First-principles data

Compound; System; Method; Remark; Arrhenius activation energy of molecular desorption (250 °C) [eV]; Log10 of the rate constant of molecular desorption in s⁻¹ (150 °C); Log10 of the rate constant of molecular desorption in s⁻¹ (250 °C); Log10 of the rate constant of molecular desorption in s⁻¹ (350 °C)
amorphous SiO2 with 4.1 OH per nm²; "HfI4 adsorbed on a full inhibitor layer of butylphosphonic acid (bound by BuPO3H2 + OH* → PC4H10O3* + H2O; 3.4 per nm²), 1.45 nm² cell"; transition-state theory on HSE06-D3(BJ)//r2SCAN+rVV10; "not checked against measurements; one patch of a glass that a learned potential made; the slab has a lower form; with estimated vibrations"; 2.02; -6.2; -1.5; 1.6